ordered Hf₀.₁₂₅Zr₀.₇₅Ti₀.₁₂₅N (P2/m) was studied in DFT (r2SCAN), where its volume equals 11.7 Å³ per atom. Within DFT (PBEsol), Br₂ILi₃ (I4/mmm) is found to have a volume of 22.0 Å³ per atom.